First-principles data

Q: What does DFT-PBEsol give for ordered Mg0.5Cd0.5PbP2 (I-4, no. 82) (remark: without LO-TO splitting)?
A: The highest phonon wavenumber at q = 0 (without LO–TO splitting) is 352 cm-1.

Task: estimate the DFT-PBEsol result for ordered Cs0.5K1.5AuSb (Pm, no. 6) (remark: doubtful).
Answer: static k value 13.8

Q: What does DFT-HSE06 give for Sr2RuH6 (Fm-3m, no. 225) (+2% biaxial strain in the (001) plane)?
A: The computed Eg^dir is 3.647 eV.

Q: What does DFT (LDA) give for CsTlCuAgBr3Cl (P1, no. 1) (remark: doubtful: it includes the strain energy of another functional's geometry)?
A: The enthalpy of formation is -0.94 eV atom⁻¹.

Q: What does PET-OMat-S (machine-learned potential) give for La5YAl2C2 (I4/mmm, no. 139) (remark: doubtful: the cell and its end members may not have kept one structure)?
A: The ΔE_mix vs. Pm-3m Y3AlC and Pm-3m La3AlC is 15.89 meV per atom.

Task: estimate the DFT-r2SCAN result for In6BiPt3 (Cm).
Answer: DOS near EF (about ±0.4 eV) 0.334 states/eV per atom and highest zone-center phonon frequency of the computed cell 207.0 cm-1

Task: estimate the PET-OMAD-S (machine-learned potential) result for CoCN2 (P63/mmc, no. 194) (-3% biaxial strain in the (0001) plane, other dimensions held).
Answer: E(ε) − E(0) 15.05 meV per atom and ⟨σ∥⟩ (tension positive) -10.02 GPa

Q: What does DFT-PBEsol give for Fr2KYI6 (Fm-3m, no. 225) (on the lattice of Fr2KYBr6) (remark: without LO-TO splitting)?
A: The highest phonon wavenumber at q = 0 (without LO–TO splitting) is 242 cm-1.